{"compound": "BeZnGe2As4", "space_group": "I-42m", "system": "Si replacing As", "method": "a hydrogen-like model (on r2SCAN's band mass)", "remark": "a hydrogen-like estimate", "deepest defect level measured from the nearest band edge [eV]": 0.02, "EA − EV for Si [eV]": 0.02}